DFT results

According to RPBE, a single Ir adatom at an A step (with a square microfacet) of Ti(0001) (remark: the same calculation in r2SCAN+rVV10 missed its lab check on barriers; the adatom is metastable, as it's lower once it enters or rearranges the surface) has a hopping barrier on the upper terrace of 0.302 eV, a hopping barrier along the step's foot of 0.504 eV, a barrier for descending the step by exchange, from its upper edge of 0.583 eV and a Ehrlich-Schwoebel barrier by exchange (descent saddle less terrace saddle) of 0.153 eV.
At the DFT-PBEsol level, a single W adatom at a close-packed step on vicinal Nb(110) (remark: the same calculation in r2SCAN+rVV10 missed its lab check on barriers; the adatom is metastable, as it's lower once it enters or rearranges the surface) shows a hopping barrier on the upper terrace of 0.479 eV, a hopping barrier along the step's foot of 0.509 eV, a barrier for descending the step by a hop, from its upper edge of 1.980 eV, a Ehrlich-Schwoebel barrier by a hop (descent saddle less terrace saddle) of 1.270 eV, a barrier for descending the step by exchange, from its upper edge of 0.096 eV and a Ehrlich-Schwoebel barrier by exchange (descent saddle less terrace saddle) of -0.613 eV.